Simulation summary

## Nb5Sn in Cmmm
r2SCAN results
ρ × λ (worst axis): 17.2 ×10⁻¹⁶ Ω m²

## CuAu6In3 in R-3, no. 148
r2SCAN results
ρ × λ (worst axis): 14.9 ×10⁻¹⁶ Ω m²

## Fe3Co2 in R-3m, no. 166
r2SCAN results
ρ × λ (worst axis): 9.20 ×10⁻¹⁶ Ω m²
current spin polarization: 67 %

## Tb3Cu4Sn4 in Immm, no. 71
r2SCAN results
ρ × λ (worst axis): 51.5 ×10⁻¹⁶ Ω m²

## Co2PtSi4 in R-3m, no. 166
r2SCAN results
ρ × λ (worst axis): 18.6 ×10⁻¹⁶ Ω m²

## Ti3Ni4Ge2Si2 in Immm, no. 71
r2SCAN results
ρ × λ (worst axis): 217 ×10⁻¹⁶ Ω m²

## BaAu2Zn3 in C2/m, no. 12
r2SCAN results
ρ × λ (worst axis): 58.6 ×10⁻¹⁶ Ω m²

## Pd3Cu3Ag in P63/m
r2SCAN results
ρ × λ (worst axis): 14.0 ×10⁻¹⁶ Ω m²